Simulation summary

r²SCAN run on Rb3KNa2Li2Te4 (space group Fmm2) finished: cell volume per atom = 34.6 Å3/atom
GW (G0W0@r2SCAN) run on V2MoO8 (space group Cmm2), +0.75% uniaxial strain along [100] finished: computed lowest direct bandgap = 2.458 eV
r2SCAN+D3(BJ) run on C₄Br₂F₆Te (space group C2/c) finished: ρ = 3.132 g cm⁻³, average nearest-neighbor distance = 1.589 Å, unit-cell edge length a = 9.403 Å, lattice parameter b = 11.47 Å, c-axis length = 9.165 Å, conventional unit-cell parameter β = 105.3 °
EAM (force field) run on Ti-Ta compound Ti₂Ta₅ (space group I4/mmm) finished: G_H = 58.16 GPa, Young's modulus (Voigt–Reuss–Hill average) = 155.4 GPa, elastic constant C11 = 210.5 GPa, elastic constant C12 = 137.0 GPa, elastic constant C13 = 133.6 GPa, elastic constant C33 = 194.2 GPa
HSE run on K₂Se₅ (potassium selenide) (space group C2/m), under 4 GPa finished: computed lowest direct bandgap = 1.666 eV, hole conductivity effective mass (directional harmonic mean) = 0.363 m0
r²SCAN run on Ba₄AsS₃ (space group Pm3̄m), under biaxial strain of +2.4% in the (111) plane finished: cell volume per atom = 34.9 Å3/atom
MS1 run on HgN₃ (mercury nitride) (space group P2₁/c), under 0.5 GPa finished: computed E_gap = 2.61 eV
r2SCAN+D3(BJ) run on C₂H₃P (space group Cmc2₁), with the lattice vectors of C₂H₃As finished: computed E_gap = 3.74 eV
CAM-B3LYP run on Mg2AgGaTe3Se (space group Cm), Cm order with 67% unlike pairs finished: computed E_gap = 4.73 eV
GGA-PBEsol run on In₂Al₂NAs₃ (space group Pmm2), uniaxial strain ε = -2% along [001] finished: average DOS within approximately ±0.2 eV of the Fermi level = 0.028 states/eV per atom, E_strain = 1.340 meV/atom, stress along the uniaxial loading direction (positive for tension) = -0.964 GPa
vdW-DF3-opt1 run on Li₃PSe₄ (space group I4̄2m) finished: formation energy from the elements = -0.77 eV atom⁻¹
r²SCAN run on Sr₂NbIrO₆ (strontium niobium iridium oxide) (space group Fm3̄m) finished: cell volume per atom = 12.8 Å3/atom
r²SCAN run on Mo-W-Al compound MoW₆Al (space group P4/mmm) finished: cell volume per atom = 15.8 Å3/atom
r²SCAN run on ScNiC₂ (scandium nickel carbide) (space group P4/nmm) finished: elastic constant C33 = 419.6 GPa, elastic constant C44 = 71.95 GPa, Voigt-Reuss-Hill Poisson ratio ν_VRH = 0.281, polycrystalline longitudinal sound velocity = 7.971 km/s, S-wave velocity of the polycrystalline material = 4.397 km/s, θ_D^el = 673.6 K
PBEsol+SOC run on Y2Mn3RuSi4 (space group P-4m2) finished: average DOS within approximately ±0.2 eV of the Fermi level = 0.424 states/eV per atom, highest spin magnetic moment among all atomic sites = 2.388 μB, maximum magnitude of the site-projected orbital moment = 0.041 μB
GW (G0W0@HSE06) run on Ge₃SeTe₂ (space group I4/mmm) finished: median energy of optical excitations = 1.316 eV
GGA-PBEsol run on Rh₄Ir₂In₂BC (space group I4/mmm) finished: elastic constant C33 = 470.4 GPa, elastic constant C44 = 78.50 GPa, Voigt-Reuss-Hill Poisson ratio ν_VRH = 0.331, polycrystalline longitudinal sound velocity = 5.361 km/s, S-wave velocity of the polycrystalline material = 2.695 km/s, θ_D^el = 376.2 K
DD-r2SCANH run on KBaP (space group F-43m), +2.4% biaxial strain in the (110) plane finished: computed E_gap = 2.08 eV
r2SCAN+rVV10 run on C9H5N (space group P-1) finished: hole conductivity effective mass (directional harmonic mean) = 3.091 m0
TM run on CuCrTe₂ (copper chromium telluride) (space group R3̄m), under 6 GPa finished: average DOS within approximately ±0.2 eV of the Fermi level = 0.342 states/eV per atom, average v_F = 5.083 10⁵ m/s, spin polarization near the Fermi level = -36.13 %, highest spin magnetic moment among all atomic sites = 2.500 μB
GGA-PBEsol run on LaCoZn3 (space group Pm-3m) finished: average DOS within approximately ±0.2 eV of the Fermi level = 0.777 states/eV per atom, highest spin magnetic moment among all atomic sites = 0.061 μB
mBEEF run on Mg₄Pt₂GaGe (magnesium platinum gallium germanide) (space group P6̄m2) finished: optical reflectance for 589 nm light = 56.04 %, n at 589 nm = 2.966, imaginary part of the refractive index at 589 nm = 3.355, n at 193 nm = 1.363, imaginary part of the refractive index at 193 nm = 1.792
HSE run on MgHgS₂ (magnesium mercury sulfide) (space group Cm), under biaxial strain of -2% in the (001) plane finished: unit-cell edge length a = 13.33 Å, lattice parameter b = 4.033 Å, c-axis length = 7.188 Å, ρ = 5.028 g cm⁻³, average nearest-neighbor distance = 2.462 Å, minimum distance from Hg to its nearest neighbors = 2.547 Å
GAM run on BaPbSnO₄ (barium lead tin oxide) (space group Cmc2₁) (remark: doubtful) finished: electron effective mass m* = 0.58 m0
MS0 run on Pd2AgSb (space group P4/mmm) finished: average DOS within approximately ±0.2 eV of the Fermi level = 0.409 states/eV per atom, average v_F = 7.082 10⁵ m/s
r²SCAN run on CdHg₃STe₃ (space group Pmm2) finished: cell volume per atom = 32.8 Å3/atom
r²SCAN run on Y-Co-Ga compound Y₂CoGa₈ (space group P4/mmm) finished: computed E_gap = 0.00 eV
GFN1-xTB (tight binding) run on Pb₄SSe₂Te (space group F222) finished: cell volume per atom = 26.5 Å3/atom
GGA-PBEsol run on double perovskite Sr₂AlNbO₆, under biaxial strain of +2.25% in the (111) plane (remark: doubtful: the result may have an error that comes from the set-up or the analysis) finished: electron effective mass m* = 0.87 m0
SevenNet-0 (machine-learned potential) run on Ti₂Ta₂Nb₂C₃ (titanium tantalum niobium carbide) (space group C2/m), under biaxial strain of +1.5% in the (001) plane finished: E_strain = 6.321 meV/atom, average in-plane stress (σ_xx + σ_yy)/2 (tensile > 0) = 4.795 GPa
HISS run on Sc₄W₃S (scandium tungsten sulfide) (space group Cmmm) finished: average DOS within approximately ±0.2 eV of the Fermi level = 0.380 states/eV per atom
r²SCAN run on MgMn₂B₂ (magnesium manganese boride) (space group I4/mmm) (remark: doubtful: it relaxed to a cell whose proportions differ from the given one's by over 8%) finished: average DOS within approximately ±0.2 eV of the Fermi level = 0.283 states/eV per atom, spin polarization near the Fermi level = -28.37 %, G_H = 98.31 GPa, Young's modulus (Voigt–Reuss–Hill average) = 245.9 GPa, elastic constant C11 = 261.1 GPa, elastic constant C12 = 126.9 GPa